DFT results

Compound; Case; Method; Remark; Result
Si–C bond cleavage by aqueous HF2⁻ in the low-k organosilicate cluster model Si(OH)F2-CH3; 3 extra explicit H2O, [etchant] = 1 M, associative pathway; ωB97M-V/SMD//B3LYP-D4; this method missed its lab check; "Gibbs free energy of the third intermediate (adduct) relative to the separated reactants at 25 °C 15.0 kJ mol⁻¹; Gibbs energy of the fourth transition state relative to the separated reactants (Si-C breaks and H transfer, 25 °C) 122.2 kJ/mol; ΔGPC relative to isolated reactants (T = 25 °C) -104.8 kJ mol⁻¹"
the aqueous cleavage of the Si-N bond of Si(NH2)3-N(SiH3)2 (a cluster model of silicon nitride) by two HF; 3 further explicit waters, etchant at 1 mol/L, its parts already together, associative path; ωB97M-V/SMD//B3LYP-D4; this method missed its lab check; "Gibbs free energy of the third intermediate (adduct) relative to the separated reactants at 25 °C -101.6 kJ mol⁻¹; fourth transition-state free energy with respect to infinitely separated reactants (2 hydrogen transfers, 25 °C) -22.0 kJ mol⁻¹; Gibbs free energy of the fourth intermediate (adduct) relative to the separated reactants at 25 °C -37.2 kJ mol⁻¹; free energy of TS5 (Si-N bond breaking) at 25 °C with respect to the separated reactants -32.3 kJ mol⁻¹; ΔGPC relative to isolated reactants (T = 25 °C) -109.2 kJ mol⁻¹"
germanium-silicon bond oxidation by an aqueous etchant of H2O2 plus HF in the Ge(SiH3)(OH)2-SiH3 cluster used to model SiGe; 3 additional explicit water molecules, 1 M preassociated etchant, stepwise oxidation; LC-ωPBE-D3(BJ)/SMD//B3LYP-D4; this method missed its lab check; "Gibbs energy of the third intermediate relative to the separated reactants (with the bond broken and nothing in its place, 25 °C) 27.7 kJ/mol; Gibbs energy of the fourth intermediate relative to the separated reactants (with the bond broken and nothing in its place, 25 °C) 35.3 kJ/mol; Gibbs energy of the fifth transition state relative to the separated reactants (Ge-O forms and O-O breaks, 25 °C) 96.3 kJ/mol; ΔGPC relative to isolated reactants (T = 25 °C) -444.3 kJ mol⁻¹"
Si–O bond cleavage in the silicon oxynitride cluster model Si(NH2)2(OH)-OSiH3 by H3PO4 in aqueous solution; 3 extra explicit H2O, [etchant] = 1 M, associative pathway; LC-ωPBE-D3(BJ)/SMD//B3LYP-D4; this method missed its lab check; "Gibbs free energy of the third intermediate (adduct) relative to the separated reactants at 25 °C -55.1 kJ mol⁻¹; Gibbs free energy of the fourth intermediate (adduct) relative to the separated reactants at 25 °C -14.8 kJ mol⁻¹; free energy of TS5 (Si-O bond breaking) at 25 °C with respect to the separated reactants 11.0 kJ mol⁻¹; ΔGPC relative to isolated reactants (T = 25 °C) 1.8 kJ mol⁻¹"
aqueous cleavage of the Hf-O bond of Hf(OH)3-OAl(OH)2(H2O) (a cluster model of doped or mixed HfO2) by H2O2 (keeping its O-O bond); 3 added explicit waters, c(etchant) = 1 mol/L, via initial addition of the new group to the metal; ωB97M-V/SMD//B3LYP-D4; "this method missed its lab check; includes the metal's uptake of water; the metal may hold too few waters; forms with a further bridge, which can be much lower, were left out"; "free energy of intermediate 3 with respect to the isolated reactants at 25 °C (bond not yet cleaved, metal bearing a new group other than water) -88.6 kJ mol⁻¹; Gibbs free energy of the fourth transition state (Hf-O bond cleavage) relative to the separated reactants at 25 °C -38.7 kJ mol⁻¹; ΔGPC relative to isolated reactants (T = 25 °C) -56.3 kJ mol⁻¹"
the aqueous cleavage of the Ge-N bond of Ge(OH)3-NH2 (a cluster model of the oxidised surface of a nitride of Ge) by H2O2 (keeping its O-O bond); 3 further explicit waters, etchant at 1 mol/L, associative path; ωB97M-V/SMD//B3LYP-D4; this method missed its lab check; "Gibbs free energy of the third intermediate (adduct) relative to the separated reactants at 25 °C 12.2 kJ mol⁻¹; Gibbs free energy of the fourth transition state (Ge-O bond cleavage) relative to the separated reactants at 25 °C 16.2 kJ mol⁻¹; Gibbs free energy of the fourth intermediate (adduct) relative to the separated reactants at 25 °C -18.9 kJ mol⁻¹; free energy of TS5 (Ge-N bond breaking) at 25 °C with respect to the separated reactants 19.4 kJ mol⁻¹; ΔGPC relative to isolated reactants (T = 25 °C) -8.0 kJ mol⁻¹"
aqueous Si–N cleavage of the Si(NH2)2(OH)-N(SiH3)2 cluster model of SiN_x with water as the reactant and H3PO4 as the promoter; 3 extra explicit H2O, [etchant] = 1 M, associative pathway; ωB97M-V/SMD//B3LYP-D4; this method missed its lab check; "Gibbs free energy of the third intermediate (adduct) relative to the separated reactants at 25 °C -47.7 kJ mol⁻¹; Gibbs free energy of the fourth intermediate (adduct) relative to the separated reactants at 25 °C -55.2 kJ mol⁻¹; free energy of TS5 (Si-O bond breaking) at 25 °C with respect to the separated reactants -22.5 kJ mol⁻¹; ΔG for forming the fifth intermediate, an adduct, from the separate reactants at 25 °C -48.1 kJ mol⁻¹; Gibbs energy of the sixth transition state relative to the separated reactants (Si-O forms, 25 °C) -13.8 kJ/mol; Gibbs energy at 25 °C of the sixth reaction intermediate (adduct) minus that of the separated reactants -25.6 kJ mol⁻¹"
silicon nitride wet-etch step in which aqueous H3O⁺ breaks the Si-N bond of the model cluster Si(NHSiH3)2F-NHSiH3 by acid hydrolysis; 3 extra explicit H2O, [etchant] = 1 M, associative pathway; PBE0-D3(BJ)/SMD//B3LYP-D4; this method missed its lab check; "Gibbs free energy of the third intermediate (adduct) relative to the separated reactants at 25 °C 9.9 kJ mol⁻¹; Gibbs free energy of the fourth transition state (Si-N bond cleavage) relative to the separated reactants at 25 °C 24.2 kJ mol⁻¹; ΔGPC relative to isolated reactants (T = 25 °C) -28.8 kJ mol⁻¹"
aqueous cleavage of the Si-O bond of SiF3-OSi(CH3)3 (a cluster model of a silylated oxide or low-k film) by water; associative route in pure H₂O, 3 explicit waters in addition to the reactants; PBE0-D3(BJ)/SMD//B3LYP-D4; this method missed its lab check; "Gibbs free energy of the third intermediate (adduct) relative to the separated reactants at 25 °C 28.9 kJ mol⁻¹; Gibbs free energy of the fourth transition state (Si-O bond cleavage) relative to the separated reactants at 25 °C 45.3 kJ mol⁻¹; ΔGPC relative to isolated reactants (T = 25 °C) 26.3 kJ mol⁻¹"
Si–N bond cleavage by aqueous HF2⁻ in the silicon nitride cluster model Si(NH2)F2-NH2; 3 extra explicit H2O, [etchant] = 1 M, associative pathway; r2SCAN-D4/SMD//B3LYP-D4; this method missed its lab check; "Gibbs free energy of the third intermediate (adduct) relative to the separated reactants at 25 °C -60.6 kJ mol⁻¹; Gibbs free energy of the fourth transition state (Si-N bond cleavage) relative to the separated reactants at 25 °C -30.1 kJ mol⁻¹; ΔGPC relative to isolated reactants (T = 25 °C) -109.7 kJ mol⁻¹"
Si–N bond cleavage in the silicon nitride cluster model SiF3-N(SiH3)2 by HF with H3PO4 in aqueous solution; 3 extra explicit H2O, [preassociated etchant] = 1 M, associative mechanism; PBE0-D3(BJ)/SMD//B3LYP-D4; this method missed its lab check; "Gibbs free energy of the third intermediate (adduct) relative to the separated reactants at 25 °C -10.6 kJ mol⁻¹; Gibbs free energy of the fourth transition state (Si-N bond cleavage) relative to the separated reactants at 25 °C -0.9 kJ mol⁻¹; ΔGPC relative to isolated reactants (T = 25 °C) -30.6 kJ mol⁻¹"
aqueous-phase Si–N bond breaking by H2SO4 in silicon nitride modeled by the Si(NH2)2(OH)-NHSiH3 cluster; 3 extra explicit H2O, [preassociated etchant] = 1 M, associative mechanism; ωB97M-V/SMD//B3LYP-D4; this method missed its lab check; "Gibbs free energy of the third intermediate (adduct) relative to the separated reactants at 25 °C -86.6 kJ mol⁻¹; Gibbs free energy of the fourth intermediate (adduct) relative to the separated reactants at 25 °C -71.7 kJ mol⁻¹; Gibbs energy of the fifth transition state relative to the separated reactants (Si-O forms, 25 °C) -48.4 kJ/mol; ΔG for forming the fifth intermediate, an adduct, from the separate reactants at 25 °C -103.5 kJ mol⁻¹; Gibbs free energy of TS6 (Si-N bond cleavage) relative to the separated reactants at 25 °C -80.9 kJ mol⁻¹; ΔGPC relative to isolated reactants (T = 25 °C) -112.5 kJ mol⁻¹"
breaking of the Ge-O bond in a cluster model of SiGe oxide, Ge(OH)3-OSiH3, on reaction with H2SO4 in the aqueous phase; 3 extra explicit H2O, [preassociated etchant] = 1 M, associative mechanism; ωB97M-V/SMD//B3LYP-D4; this method missed its lab check; "Gibbs free energy of the third intermediate (adduct) relative to the separated reactants at 25 °C 29.2 kJ mol⁻¹; Gibbs free energy of the fourth transition state (Ge-O bond cleavage) relative to the separated reactants at 25 °C 40.9 kJ mol⁻¹; ΔGPC relative to isolated reactants (T = 25 °C) 38.2 kJ mol⁻¹"
Si–N bond cleavage by aqueous H2F3⁻ in the silicon nitride cluster model SiF3-N(SiH3)2; 3 extra explicit H2O, [etchant] = 1 M, associative pathway; ωB97M-V/C-PCM//B3LYP-D4; this method missed its lab check; "Gibbs free energy of the third intermediate (adduct) relative to the separated reactants at 25 °C -56.6 kJ mol⁻¹; ΔGPC relative to isolated reactants (T = 25 °C) -64.7 kJ mol⁻¹"
Si–Ge bond cleavage in Si(GeH3)(OH)2-GeH3 (a cluster model of SiGe) by H2F3⁻ in aqueous solution; 3 extra explicit H2O, [etchant] = 1 M, associative pathway; ωB97M-V/C-PCM//B3LYP-D4; this method missed its lab check; "relative Gibbs energy of IM3 at 25 °C (bond broken, new group bound to the center, separated reactants = 0) 27.6 kJ mol⁻¹; fourth transition-state free energy with respect to infinitely separated reactants (5 hydrogen transfers, 25 °C) 26.3 kJ mol⁻¹; ΔGPC relative to isolated reactants (T = 25 °C) -90.9 kJ mol⁻¹"
SiF3-OAs(OH)2 + OH⁻ reaction in water (Si–O cleavage, cluster model of arsenic-doped oxide); 3 extra explicit H2O, [etchant] = 1 M, associative pathway; LC-ωPBE-D3(BJ)/SMD//B3LYP-D4; this method missed its lab check; "Gibbs free energy of the third intermediate (adduct) relative to the separated reactants at 25 °C -36.1 kJ mol⁻¹; Gibbs free energy of the fourth intermediate (adduct) relative to the separated reactants at 25 °C -12.7 kJ mol⁻¹; ΔGPC relative to isolated reactants (T = 25 °C) -67.3 kJ mol⁻¹"
Ge–O bond cleavage in GeCl3-OGeH3 (a cluster model of GeO2) by OH⁻ in aqueous solution; 3 extra explicit H2O, [etchant] = 1 M, associative pathway; ωB97M-V/SMD//B3LYP-D4; this method missed its lab check; "Gibbs free energy of the third intermediate (adduct) relative to the separated reactants at 25 °C -53.3 kJ mol⁻¹; Gibbs free energy of the fourth transition state (Ge-O bond cleavage) relative to the separated reactants at 25 °C -39.4 kJ mol⁻¹; ΔGPC relative to isolated reactants (T = 25 °C) -59.2 kJ mol⁻¹"
Si–N bond cleavage in the silicon nitride cluster model SiF3-NHSiH3 by HF with H3PO4 in aqueous solution; 3 extra explicit H2O, [preassociated etchant] = 1 M, associative mechanism; LC-ωPBE-D3(BJ)/SMD//B3LYP-D4; this method missed its lab check; "Gibbs free energy of the third intermediate (adduct) relative to the separated reactants at 25 °C -45.9 kJ mol⁻¹; ΔGPC relative to isolated reactants (T = 25 °C) -53.1 kJ mol⁻¹"
aqueous cleavage of the Si-O bond of Si(OSi(OH)3)F2-OSi(OH)3 (a cluster model of SiO2) by F⁻; 3 extra explicit H2O, [etchant] = 1 M, associative pathway; LC-ωPBE-D3(BJ)/SMD//B3LYP-D4; this method missed its lab check; "Gibbs free energy of the third intermediate (adduct) relative to the separated reactants at 25 °C 34.4 kJ mol⁻¹; Gibbs free energy of the fourth intermediate (adduct) relative to the separated reactants at 25 °C 27.2 kJ mol⁻¹; ΔG for forming the fifth intermediate, an adduct, from the separate reactants at 25 °C 28.9 kJ mol⁻¹; ΔGPC relative to isolated reactants (T = 25 °C) -3.5 kJ mol⁻¹"
breaking in water of the silicon–oxygen bond of Si(OSiH3)F2-OSiH3, a cluster mimicking SiO2, by NH2OH binding through its own oxygen; 3 extra explicit H2O, [etchant] = 1 M, associative pathway; PBE0-D3(BJ)/SMD//B3LYP-D4; this method missed its lab check; "Gibbs free energy of the third intermediate (adduct) relative to the separated reactants at 25 °C 51.0 kJ mol⁻¹; Gibbs free energy of the fourth intermediate (adduct) relative to the separated reactants at 25 °C 48.8 kJ mol⁻¹; Gibbs free energy of the fourth transition state (Si-O bond cleavage) relative to the separated reactants at 25 °C 51.9 kJ mol⁻¹; ΔGPC relative to isolated reactants (T = 25 °C) 18.7 kJ mol⁻¹"
the aqueous cleavage of the Si-N bond of Si(NH2)F2-NH2 (a cluster model of silicon nitride) by HF; 3 further explicit waters, etchant at 1 mol/L, associative path; ωB97M-V/SMD//B3LYP-D4; this method missed its lab check; "Gibbs free energy of the third intermediate (adduct) relative to the separated reactants at 25 °C -52.5 kJ mol⁻¹; Gibbs free energy of TS4 (Si–F bond formation) relative to the separated reactants at 25 °C -22.7 kJ mol⁻¹; Gibbs free energy of the fourth intermediate (adduct) relative to the separated reactants at 25 °C -110.5 kJ mol⁻¹; free energy of TS5 (Si-N bond breaking) at 25 °C with respect to the separated reactants -58.1 kJ mol⁻¹; ΔGPC relative to isolated reactants (T = 25 °C) -76.4 kJ mol⁻¹"
the aqueous cleavage of the Si-O bond of Si(OSiH3)(OH)2-OSiH3 (a cluster model of SiO2) by HF with H3O⁺; 3 further explicit waters, etchant at 1 mol/L, its parts already together, associative path; LC-ωPBE-D3(BJ)/SMD//B3LYP-D4; this method missed its lab check; "Gibbs free energy of the third intermediate (adduct) relative to the separated reactants at 25 °C 38.5 kJ mol⁻¹; Gibbs free energy of the fourth transition state (Si-O bond cleavage) relative to the separated reactants at 25 °C 48.0 kJ mol⁻¹; ΔGPC relative to isolated reactants (T = 25 °C) 25.9 kJ mol⁻¹"
cleavage of the Zr–O bond by H3PO4 in water for the Zr(OH)3-OZr(OH)3 cluster model of ZrO2; 3 added explicit waters, c(etchant) = 1 mol/L, via initial addition of the new group to the metal; r2SCAN-D4/SMD//B3LYP-D4; "this method missed its lab check; includes the metal's uptake of water; the metal may hold too few waters; forms with a further bridge, which can be much lower, were left out"; "free energy of intermediate 3 with respect to the isolated reactants at 25 °C (bond not yet cleaved, metal bearing a new group other than water) -97.9 kJ mol⁻¹; Gibbs energy of the fourth intermediate relative to the separated reactants (with the bond whole and a new group other than water on the metal, 25 °C) -117.7 kJ/mol; free energy of TS5 (Zr-O bond breaking) at 25 °C with respect to the separated reactants -58.0 kJ mol⁻¹; ΔGPC relative to isolated reactants (T = 25 °C) -89.6 kJ mol⁻¹"
aqueous cleavage of the Si-N bond of SiF2-NH in the ring SiF2NH(SiH2NH)2 (a cluster model of silicon nitride) by water; associative route in pure H₂O, 3 explicit waters in addition to the reactants; ωB97M-V/SMD//B3LYP-D4; this method missed its lab check; "Gibbs free energy of the third intermediate (adduct) relative to the separated reactants at 25 °C 3.8 kJ mol⁻¹; Gibbs free energy of the fourth transition state (Si-N bond cleavage) relative to the separated reactants at 25 °C 7.7 kJ mol⁻¹; ΔGPC relative to isolated reactants (T = 25 °C) -41.7 kJ mol⁻¹"
the aqueous cleavage of the Si-N bond of Si(NH2)2F-NHSiH3 (a cluster model of silicon nitride) by HF; 3 further explicit waters, etchant at 1 mol/L, associative path; ωB97M-V/SMD//B3LYP-D4; this method missed its lab check; "Gibbs free energy of the third intermediate (adduct) relative to the separated reactants at 25 °C -85.3 kJ mol⁻¹; Gibbs free energy of the fourth intermediate (adduct) relative to the separated reactants at 25 °C -36.3 kJ mol⁻¹; relative Gibbs energy of TS5 (H transfer, 25 °C, separated reactants = 0) -32.0 kJ mol⁻¹; ΔG for forming the fifth intermediate, an adduct, from the separate reactants at 25 °C -50.0 kJ mol⁻¹; Gibbs free energy of TS6 (Si-N bond cleavage) relative to the separated reactants at 25 °C -33.5 kJ mol⁻¹; ΔGPC relative to isolated reactants (T = 25 °C) -110.7 kJ mol⁻¹"
Si–O bond rupture in the Si(NHSiH3)2(OH)-OSiH3 cluster model of silicon oxynitride on acid hydrolysis by H3O⁺ in aqueous medium; 3 extra explicit H2O, [etchant] = 1 M, associative pathway; LC-ωPBE-D3(BJ)/SMD//B3LYP-D4; this method missed its lab check; "Gibbs free energy of the third intermediate (adduct) relative to the separated reactants at 25 °C 28.3 kJ mol⁻¹; fourth transition-state free energy with respect to infinitely separated reactants (2 hydrogen transfers, 25 °C) 49.0 kJ mol⁻¹; Gibbs free energy of the fourth intermediate (adduct) relative to the separated reactants at 25 °C 43.1 kJ mol⁻¹; free energy of TS5 (Si-O bond breaking) at 25 °C with respect to the separated reactants 59.6 kJ mol⁻¹; ΔGPC relative to isolated reactants (T = 25 °C) 12.6 kJ mol⁻¹"
water-induced Si–N bond scission in aqueous Si(NH2)3-NHSi(CH3)3 (a molecular model of SiCN); associative route in pure H₂O, 3 explicit waters in addition to the reactants; LC-ωPBE-D3(BJ)/SMD//B3LYP-D4; this method missed its lab check; "Gibbs free energy of the third intermediate (adduct) relative to the separated reactants at 25 °C 3.3 kJ mol⁻¹; Gibbs free energy of the fourth transition state (Si-N bond cleavage) relative to the separated reactants at 25 °C 13.5 kJ mol⁻¹; ΔGPC relative to isolated reactants (T = 25 °C) -42.6 kJ mol⁻¹"
aqueous cleavage of the Si-O bond of Si(OH)F2-OSiH3 (a cluster model of SiO2) by water (helped by acetic acid); 3 extra explicit H2O, [etchant] = 1 M, associative pathway; PBE0-D3(BJ)/SMD//B3LYP-D4; this method missed its lab check; "Gibbs free energy of the third intermediate (adduct) relative to the separated reactants at 25 °C 40.8 kJ mol⁻¹; ΔGPC relative to isolated reactants (T = 25 °C) 15.6 kJ mol⁻¹"
aqueous cleavage of the Si-H bond of Si(NH2)3-H (a cluster model of hydrogen-rich nitride or polysilazane) by water; associative route in pure H₂O, 3 explicit waters in addition to the reactants; ωB97M-V/C-PCM//B3LYP-D4; this method missed its lab check; "relative Gibbs energy of IM3 at 25 °C (bond broken, new group bound to the center, separated reactants = 0) -0.7 kJ mol⁻¹; ΔG‡ of TS4 (H transfer) measured from the separated reactants at 25 °C 9.3 kJ mol⁻¹; ΔGPC relative to isolated reactants (T = 25 °C) -88.1 kJ mol⁻¹"
aqueous cleavage of the Si-O bond of SiF3-OB(OH)3⁻ (a cluster model of borosilicate glass) by water (helped by H3PO4); 3 extra explicit H2O, [etchant] = 1 M, associative pathway; ωB97M-V/C-PCM//B3LYP-D4; this method missed its lab check; "Gibbs free energy of the third intermediate (adduct) relative to the separated reactants at 25 °C -5.8 kJ mol⁻¹; Gibbs free energy of TS4 (Si–O bond formation) relative to the separated reactants at 25 °C 15.3 kJ mol⁻¹; Gibbs free energy of the fourth intermediate (adduct) relative to the separated reactants at 25 °C -8.8 kJ mol⁻¹; free energy of TS5 (Si-O bond breaking) at 25 °C with respect to the separated reactants 23.2 kJ mol⁻¹; ΔGPC relative to isolated reactants (T = 25 °C) -12.0 kJ mol⁻¹"
cleavage of the Zr–O bond by H3PO4 in water for the ZrF3-OZr(OH)3 cluster model of ZrO2; 3 added explicit waters, c(etchant) = 1 mol/L, via initial addition of the new group to the metal; ωB97M-V/SMD//B3LYP-D4; "this method missed its lab check; includes the metal's uptake of water; the metal may hold too few waters; forms with a further bridge, which can be much lower, were left out"; "free energy of intermediate 3 with respect to the isolated reactants at 25 °C (bond not yet cleaved, metal bearing a new group other than water) -145.6 kJ mol⁻¹; Gibbs free energy of the fourth transition state (Zr-O bond cleavage) relative to the separated reactants at 25 °C -82.6 kJ mol⁻¹; ΔGPC relative to isolated reactants (T = 25 °C) -89.0 kJ mol⁻¹"
silicon nitride wet-etch step in which aqueous H3O⁺ breaks the Si-N bond of the model cluster Si(NH2)2(OH)-N(SiH3)2 by acid hydrolysis; 3 extra explicit H2O, [etchant] = 1 M, associative pathway; r2SCAN-D4/SMD//B3LYP-D4; this method missed its lab check; "Gibbs free energy of the third intermediate (adduct) relative to the separated reactants at 25 °C -36.0 kJ mol⁻¹; fourth transition-state free energy with respect to infinitely separated reactants (3 hydrogen transfers, 25 °C) -5.4 kJ mol⁻¹; Gibbs free energy of the fourth intermediate (adduct) relative to the separated reactants at 25 °C -44.1 kJ mol⁻¹; free energy of TS5 (Si-N bond breaking) at 25 °C with respect to the separated reactants -36.0 kJ mol⁻¹; ΔGPC relative to isolated reactants (T = 25 °C) -103.0 kJ mol⁻¹"